Computed values

Calculations on In/W(211) (single adatom) with transition-state theory on RPBE with PBEsol's prefactor (remark: the same calculation in r2SCAN+rVV10 missed its lab check on barriers) yield a single-path hopping rate in the second most favourable direction at 25 °C of 0.00092 s⁻¹, a single-path hopping rate in the second most favourable direction at 100 °C of 1.3 s⁻¹, a single-path hopping rate in the second most favourable direction at 250 °C of 5000 s⁻¹ and a single-path hopping rate in the second most favourable direction at 400 °C of 490000 s⁻¹.

Calculations on an ordered monolayer of the thiol C12H23F3S (R-SH → RS* + ½ H2, R = 12,12,12-trifluorododecyl) on clean Ni(111) (4.81 molecules per nm², 1 per cell) with rev-vdW-DF2 (remark: this kind of calculation missed its lab check; such changes were mostly too negative) yield a work function shift ΔΦ on coating of -0.20 eV.

Calculations on H3O⁺-mediated Si–O bond hydrolysis in SiF3–OSi(OH)3 (SiO2 cluster model) in aqueous solution (1 further explicit water, etchant at 1 mol/L, associative path) with DLPNO-CCSD(T)/CBS//B3LYP-D4 plus ωB97M-V/SMD solvation (remark: this method missed its lab check; with so few waters the separated reactants lie too high, so the etchant seems too reactive) yield a Gibbs free energy of the reactant complex relative to the separated reactants at 25 °C of 30.5 kJ mol⁻¹, an activation free energy from the separated reactants to the first transition state (Si–O bond formation) at 25 °C of 59.3 kJ mol⁻¹, a Gibbs free energy of the first intermediate (adduct) relative to the separated reactants at 25 °C of 60.1 kJ mol⁻¹, a ΔG‡ of TS2 (2 H transfers) measured from the separated reactants at 25 °C of 111.2 kJ mol⁻¹, a Gibbs energy ΔG of the 2nd intermediate (addition complex) relative to the infinitely separated reactants at 25 °C of 80.8 kJ mol⁻¹ and a Gibbs free energy of TS3 (Si-O bond cleavage) relative to the separated reactants at 25 °C of 81.2 kJ mol⁻¹.

Calculations on Al on Si's site next to interstitial C in diamond cubic Si (Fd-3m) (net spin 1 μB at charge 0 and 0 μB at charge -1, in a metastable form at charge 0) with HISS (remark: such barriers missed their lab check, and real ones can be far lower) yield a classical barrier to electron trapping by the defect in charge state 0, from configuration-coordinate curves of 0.35 eV, a Marcus barrier for electron capture in charge state 0 of 0.33 eV and an activation barrier for capture of a hole at charge -1, Marcus model of 1.05 eV.

With r2SCAN ΔSCF on HSE06 geometries, we obtain for an N atom (bonded to 1 Si at 1.88 Å and 3 Ga at 1.91 to 1.97 Å; bonded to the added Si; 1.5 Å into the GaN from the interface at the Ga face (0001) of GaN) at a Ga dangling bond (backed by three N) with Si in place of the Ga (charge 0; 0.6 Å into the GaN from the interface at the Ga face (0001) of GaN) in a stack of GaN with SiO2 films on its polar faces (remark: atoms' shifts narrowly missed their lab check; one small model of the interface) a N 1s CLS vs. the same atom with the defect absent of 0.14 eV.

With LC-ωPBE-D3(BJ)/SMD//B3LYP-D4, we obtain for H2O attack on the Si–Si bond of the silicon model cluster SiH3–SiH3 in aqueous solution (2 further explicit waters, in pure water, direct path with no adduct) (remark: this method missed its lab check; the change with temperature is unreliable) a log10(k_Eyring/s⁻¹) per bond at 80 °C in pure water of -12.1 and a log10(k_Eyring/s⁻¹) per bond at 160 °C in pure water of -8.9.

With HSE06 (partly with r2SCAN force constants) + T-matrix and Boltzmann transport, we obtain for an Y(Si) center in 3C-carborundum (neutral, 1 unpaired electron) (remark: the same calculation in r2SCAN missed its lab check; leaves out scattering by the defect's spin or reorientation; may not be converged in the phonon mesh; from a small supercell, whose images affect the defect strongly) a defect density threshold for 10% suppression of κph at T = 300 K of 1.6e+18 per cm³ and a defect density threshold for 50% suppression of κph at T = 300 K of 3.9e+19 per cm³.

Calculations on an O atom (bonded to 2 Ga and 2 Zn; 2.65 Å from the defect) at an O vacancy with one H 2.1 Å away (charge +1; as H on metal; the missing O was bonded to 3 Ga; the metals nearest to the vacant site are Ga at 1.9 Å, Ga at 2.2 Å, Ga at 2.4 Å, Zn at 2.6 Å and Zn at 2.7 Å) in a-GaZnO (Ga:Zn = 1:2) with DFT (r2SCAN) (remark: not checked against measurements; a learned potential made the glass; without the cell's charged background, about 0.2 eV higher per unit of positive charge; with the core hole its sign may differ) yield an O 1s BE shift (initial state only) vs. mean O BE of the defect-free film of 0.42 eV and a change in the atom's initial-state O 1s binding energy on introducing the defect of 0.23 eV.

Calculations on the reaction ZrCp2Cl* + Al(CH3)3Cl* → Zr(CH3)Cp2Cl* + Al(CH3)2Cl* on Al-terminated D023-ZrAl3(110) with r2SCAN+rVV10//rev-vdW-DF2 (remark: this method puts whole depositions too far uphill) yield a ΔE_rxn (species adsorbed separately) of -0.20 eV.

With r2SCAN+rVV10//rev-vdW-DF2, we obtain for the reaction Mo(N(CH3)2)4* → Mo(CH3NCH2)(N(CH3)2)3* + H* on Si-terminated tetragonal MoSi2(112) precovered with 6.1 Cl per nm² (1.65 nm² cell) (remark: the same calculation in rev-vdW-DF2 missed its lab check on clean surfaces' barriers; the surface itself rearranges; the layer rearranges into a higher form than its reference, and a lower one may exist; the search may have missed a lower arrangement of the layer; may include a further rebuilding of the surface; any barrier to entering the layer is left out) a TS energy vs. gas-phase reactant of -0.89 eV.

With HSE06 on r2SCAN geometries, we obtain for an O atom (bonded to 4 In; 3.25 Å from the defect) at two interstitial H from a split H2 (charge 0; as one H on metal and a hydroxyl; the metals nearest to either H are In at 1.9 Å, In at 2.4 Å, Ga at 2.4 Å, In at 2.5 Å and In at 2.9 Å) in a-InGaO (In:Ga = 3:1) (remark: such values missed their lab check; a learned potential made the glass) a NQCC C_Q for ¹⁷O of 2.62 MHz.

With optB88-vdW on rev-vdW-DF2 geometries, we obtain for an ordered monolayer of the amine C4H11N (R-NH2 → RNH2*, R = butyl) on clean Al(111) (4.84 molecules per nm², 1 per cell) (remark: not checked against measurements; a thicker slab binds a little more weakly) an energy of reaction per attached molecule starting from the unfunctionalised substrate and the gas (negative if downhill) of -1.03 eV.